Computed values

reaction RuCp2* → Ru(cyclo[CCHCHCHCH])(Cp)* + H* on Ru(0001) precovered with 5.0 O per nm², periodic surface cell of 1.59 square nanometres
functional: harmonic transition-state theory on optB88-vdW//rev-vdW-DF2
remark: the same calculation in rev-vdW-DF2 missed its lab check on clean surfaces' barriers; may be too fast, as any rise to the separated fragments isn't counted
log10 of the forward rate constant in s⁻¹ at 200 °C: 9.2
log10 of the forward rate constant in s⁻¹ at 300 °C: 9.8
log10 of the forward rate constant in s⁻¹ at 400 °C: 10.2

Si(111), with one H on each top Si atom, etch step (*Si)SiH2F → *SiH + SiHF(g) (SiHF leaving), 1.15 nm² cell
functional: r²SCAN+rVV10
remark: the saddle covers only part of the step; the saddle may be that of another motion
zero-point vibrational energy correction to the activation barrier: -0.09 eV

substrate-free HfO₂ film 7 cation layers thick, cut parallel to the (011) plane of the antipolar Pbca crystal, hkl relative to a 10.0 Å × 5.2 Å × 5.0 Å cell, unpassivated
functional: r²SCAN+rVV10
remark: not checked against measurements; the k-mesh can miss a band edge
χ (bulk CBM, two-surface average): 2.22 eV

wurtzite AlN with In on 8.33% of the cation sites, (0001) film at +1% biaxial strain, one quasi-random Al44In4N48 cell
functional: DFT-PBEsol
remark: the same calculation in r2SCAN+rVV10 missed its lab check
thickness-extensional coupling factor squared, k_t²: 8.9 %